Computed values

| Formula | Symmetry | Functional | Remark | ΔH_mix relative to BaCdTiSe4 (P21/m) and BaCaTiSe4 (P21/m) [meV per atom] |
|---|---|---|---|---|
| Ba2CaCdTi2Se8 | Pm | vdW-DF | doubtful: it includes the strain energy of another functional's geometry | 12.93 |